Simulation summary

Calculations on the reaction [C6H5S]* + MoCl5 → Cl* + [C6H5S]MoCl4 at a full inhibitor layer of benzenethiol (bound by PhSH + OH* → C6H5S* + H2O; 2.7 per nm²), less one molecule per cell, on amorphous Al2O3 with 7.2 OH per nm² (1.11 nm² cell) with r2SCAN+rVV10 (remark: an unconfirmed saddle; one patch of a glass that a learned potential made; the slab has a lower form) yield a Bader charge of the reacting Al atom at the transition state of 2.56 e, a Bader charge of the reacting S atom at the transition state of -0.38 e, a Bader charge of the reacting Mo atom at the transition state of 1.98 e and a Bader charge of the reacting Cl atom at the transition state of -0.69 e.